Computed values

formula, symmetry, measured, theory, result
KN3 (potassium azide), C2/m, KN3 (I4/mcm): density = 2.04 g/cm³ (293 K), r²SCAN, theoretical density 2.02 g/cm³; signed distance to the hull of all other phases (positive above) 23 meV atom⁻¹; atomisation energy per atom 3.97 eV atom⁻¹
SnLaI, P4/nmm, -, r2SCAN+rVV10, formation energy -1.26 eV atom⁻¹